First-principles data

formula; functional; remark; log10(kf/s⁻¹) at 200 °C; log10(kf/s⁻¹) at 300 °C; log10(kf/s⁻¹) at 400 °C; lg(k_rev/s⁻¹) at 300 °C, site-normalised, unit coverages
the reaction C2H5* → CH3* + CH2* on Mo(110); harmonic transition-state theory on optB88-vdW//rev-vdW-DF2; the same calculation in rev-vdW-DF2 missed its lab check on barriers; 1.9; 4.1; 5.6; -1.2